First-principles data

optB88-vdW//rev-vdW-DF2 run on reaction Rh(cod)(Cp)* → Rh(cyclo[CCHCHCHCH])(cod)* + H* on Rh(211) precovered with 11.2 H per nm², 1.78 nm² cell, cod: 1,5-cyclooctadiene (remark: the same calculation in rev-vdW-DF2 missed its lab check on clean surfaces' barriers; an adsorbate's ring lies on the surface, and has nearly left its metal) finished: activation barrier from the adsorbed reactant = 1.52 eV
r2SCAN+rVV10//rev-vdW-DF2 run on SiCl2I2_ads → SiClI2_ads + Cl_ads on silicon-terminated Mo5Si3(110) (remark: the same calculation in rev-vdW-DF2 missed its lab check; DFT didn't follow the whole path) finished: activation barrier from the adsorbed reactant = 0.08 eV, energy of the transition state relative to the gas-phase reactant = -0.67 eV
optB88-vdW//rev-vdW-DF2 run on reaction Al(CH3)3* → Al(CH3)2* + CH3* on Al/Ni-terminated NiAl(110) precovered with 3.0 (EtCp) per nm², 1.64 nm² surface supercell (remark: the same calculation in rev-vdW-DF2 missed its lab check on clean surfaces' barriers; it may split as it lands; the saddle has no imaginary mode on a rigid slab; the layer rearranges into a higher form than its reference, and a lower one may exist; the top lies below the separated reactants or products) finished: activation barrier from the adsorbed reactant = 0.70 eV
RPBE//rev-vdW-DF2 run on CH3CH(CH3)OH* → CH3C(CH3)OH* + H* on Ru(0001) precovered with 5.9 CH3/nm², 1.02 nm² surface supercell (remark: the reactant is unbound in this method, so this means little) finished: activation barrier from the adsorbed reactant = 1.74 eV
optB88-vdW//rev-vdW-DF2 run on the reaction H2O* → OH* + H* on Mo(321) precovered with 6.3 I per nm², 1.11 nm² cell (remark: the same calculation in rev-vdW-DF2 missed its lab check on clean surfaces' barriers) finished: activation barrier from the adsorbed reactant = 0.47 eV, reverse activation barrier from the separately adsorbed products = 1.63 eV, energy of the transition state less that on the clean surface, both relative to the gas = 0.30 eV
RPBE//rev-vdW-DF2 run on decomposition of SiH2N(CH3)2* into SiHN(CH3)2* and H* over the Mo/Si-terminated (110) facet of MoSi2 in its tetragonal phase finished: activation barrier from the adsorbed reactant = 0.22 eV
RPBE//rev-vdW-DF2 run on loss of one Cl atom from adsorbed RuCl(CO)2 to the Al/Ru-terminated RuAl(110) surface, leaving Ru(CO)2* and Cl* finished: activation barrier from the adsorbed reactant = 0.48 eV
r2SCAN+rVV10//rev-vdW-DF2 run on the reaction SiN(CH3)2* → N(CH3)2* + Si* on Co/Si-terminated CoSi2(110) (remark: the same calculation in rev-vdW-DF2 missed its lab check) finished: activation barrier from the adsorbed reactant = 1.17 eV
r2SCAN+rVV10//rev-vdW-DF2 run on the reaction Si2Cl6* → 2 SiCl3* on Si-terminated PtSi(011) (axes b < a < c) precovered with 15.8 Si per nm², 1.58 nm² cell (remark: the same calculation in rev-vdW-DF2 missed its lab check on clean surfaces' barriers; the search may have missed a lower arrangement of the layer; DFT didn't follow the whole path) finished: activation barrier from the adsorbed reactant = 0.87 eV, energy of the transition state relative to the gas-phase reactant = 0.26 eV
rev-vdW-DF2 run on the reaction Ni(acac)2* → Ni(acac)* + acac* on Ni/Si-terminated NiSi(111) precovered with 2.6 Si per nm², 1.54 nm² cell, acac: acetylacetonate (remark: this method missed its lab check on clean surfaces' barriers; DFT didn't follow the whole path) finished: activation barrier from the adsorbed reactant = 0.05 eV, energy of the transition state relative to the gas-phase reactant = -1.64 eV
rev-vdW-DF2 run on Al(CH3)2ClI* → Al(CH3)2I* + Cl* on Al/Cu-terminated η2-CuAl(001) (axes b < c < a) (remark: this method missed its lab check) finished: activation barrier from the adsorbed reactant = 0.62 eV
RPBE//rev-vdW-DF2 run on the reaction CNH2* → CNH* + H* on Pt(111) finished: activation barrier from the adsorbed reactant = 1.64 eV
RPBE//rev-vdW-DF2 run on reaction Me-amd* → CH3NC(CH3)NCH2* + H* on Al-terminated Ni2Al3(10-11), Me-amd: N,N'-dimethylacetamidinate finished: activation barrier from the adsorbed reactant = 1.68 eV
rev-vdW-DF2 run on dissociation of adsorbed Ta(CH3)3Cl2 into adsorbed Ta(CH3)3Cl and Cl on the H-covered, Al-terminated Al3Ta(110) surface (17.2 H nm⁻²), 1.4 nm² surface supercell (remark: this method missed its lab check on clean surfaces' barriers; the surface itself rearranges; the layer rearranges into a higher form than its reference, and a lower one may exist; the barrier may be too high, as the path starts above the reactants' lowest state; the search may have missed a lower arrangement of the layer; may include a further rebuilding of the surface) finished: activation barrier from the adsorbed reactant = 0.79 eV
r2SCAN+rVV10//rev-vdW-DF2 run on elementary step RhCl3* → RhCl2* + Cl* on RhAl(110) (Al/Rh termination, CH3 precoverage 7.9 nm⁻²), 1.01 nm² surface supercell (remark: the same calculation in rev-vdW-DF2 missed its lab check on clean surfaces' barriers; an adsorbed state may be short-lived) finished: activation barrier from the adsorbed reactant = 0.65 eV
r2SCAN+rVV10//rev-vdW-DF2 run on the reaction CH3CHCH2* → CH2CHCH2* + H* on Al/Cu-terminated θ-CuAl2(101) (remark: the same calculation in rev-vdW-DF2 missed its lab check) finished: activation barrier from the adsorbed reactant = 0.60 eV, energy of the transition state relative to the gas-phase reactant = 0.12 eV
r2SCAN+rVV10//rev-vdW-DF2 run on HCOOH* dissociation to HCOO* + H* on F/Ir(211) with 12.8 F atoms/nm², 1.09 nm² surface supercell (remark: the same calculation in rev-vdW-DF2 missed its lab check on clean surfaces' barriers; the barrier may be too high, as the path starts above the reactants' lowest state; the layer rearranges into a higher form than its reference, and a lower one may exist) finished: activation barrier from the adsorbed reactant = 1.57 eV, reverse activation barrier from the separately adsorbed products = 1.24 eV, energy of the transition state relative to the gas-phase reactant = 0.21 eV, energy of the transition state less that on the clean surface, both relative to the gas = 1.28 eV
rev-vdW-DF2 run on the reaction WOF4* → WOF3* + F* on Si-terminated tetragonal WSi2(112) precovered with 14.5 Si per nm², 1.24 nm² cell (remark: this method missed its lab check on clean surfaces' barriers; an adsorbed state may be short-lived; the search may have missed a lower arrangement of the layer) finished: activation barrier from the adsorbed reactant = 0.35 eV
RPBE//rev-vdW-DF2 run on reaction AlH(N(CH3)3)* → AlH* + N(CH3)3* on Al-terminated D023-ZrAl3(110) finished: activation barrier from the adsorbed reactant = 0.53 eV
RPBE//rev-vdW-DF2 run on reaction Mo((CH3)3CN)2(NH)* → Mo((CH3)3CNH)((CH3)3CN)N* on Mo/N-terminated β-Mo2N(001) finished: activation barrier from the adsorbed reactant = 1.54 eV
optB88-vdW//rev-vdW-DF2 run on SiHCl3* → SiHCl2* + Cl* step on Si-terminated NbSi2(10-12) at a N(CH3)2 precoverage of 3.9 nm⁻², 1.53 nm² surface supercell (remark: the same calculation in rev-vdW-DF2 missed its lab check on clean surfaces' barriers; the barrier may be too low, as DFT didn't follow the whole path) finished: activation barrier from the adsorbed reactant = 1.33 eV, energy of the transition state relative to the gas-phase reactant = 0.78 eV
RPBE//rev-vdW-DF2 run on reaction Zr(N(CH3)2)3(Cp)* → Zr(N(CH3)2)2(Cp)* + N(CH3)2* on Si-terminated ZrSi2(021) (axes c < a < b) (remark: the reactant is unbound in this method, so this means little) finished: activation barrier from the adsorbed reactant = 0.51 eV
r2SCAN+rVV10//rev-vdW-DF2 run on elementary step 1,3-cyclohexadiene* → cyclo[CH2CHCHCHCHCH]* + H* over Cu(111), chd: 1,3-cyclohexadiene (remark: the same calculation in rev-vdW-DF2 missed its lab check) finished: activation barrier from the adsorbed reactant = 0.54 eV, energy of the transition state relative to the gas-phase reactant = -0.46 eV
RPBE//rev-vdW-DF2 run on H loss from adsorbed Co(CH2CHCH2)(CO)3 to give Co(CH2CHCH)(CO)3* and H* on the Co/Si termination of CoSi(100) after preadsorption of 6.4 Cl atoms nm⁻², 1.56 nm² surface supercell (remark: the surface itself rearranges; the layer rearranges into a higher form than its reference, and a lower one may exist; the barrier may be too high, as the path starts above the reactants' lowest state; the reactant is unbound in this method, so this means little) finished: activation barrier from the adsorbed reactant = 0.34 eV